Calculated properties

1. thermal ALD of Ti5Si3 on Si/Ti-terminated Ti5Si3(0001) from Ti(CH3)2Cp2, then Si2H6, doses: 10 Pa for 2 s then 100 Pa for 10 s, with 5 s purges: a mean-field microkinetic model on optB88-vdW//rev-vdW-DF2 (worse than guessing on published processes) (remark: this model missed its lab check; the model has no sink for the precursor's carbon, so any that stays limits growth; no growth of Ti5Si3, with solid SiC favoured; that may be false, as this functional puts deposition too far uphill) net Si growth per cycle (200 °C) 0.00 atoms/nm², net Ti growth per cycle (200 °C) 0.00 atoms/nm², net Si growth per cycle (300 °C) 0.00 atoms/nm², net Ti growth per cycle (300 °C) 0.00 atoms/nm², net Si growth per cycle (400 °C) 0.00 atoms/nm², net Ti growth per cycle (400 °C) 0.00 atoms/nm²